Simulation summary

- a-InGaZnO4, O atom (bonded to 1 In and 2 Ga; 2.99 Å from the defect) at an O vacancy (charge +2; the missing O was bonded to 1 Ga and 3 Zn; nearest metals Zn at 2.1 Å, Zn at 2.6 Å, Zn at 2.7 Å, Ga at 2.9 Å and In at 3.5 Å): r2SCAN (remark: not checked against measurements; a learned potential made the glass; without the cell's charged background, about 0.2 eV higher per unit of positive charge; with the core hole its sign may differ) initial-state O 1s binding-energy shift (relative to its element's mean in the defect-free film) -0.16 eV, initial-state O 1s binding-energy shift (relative to the same atom without the defect) 0.13 eV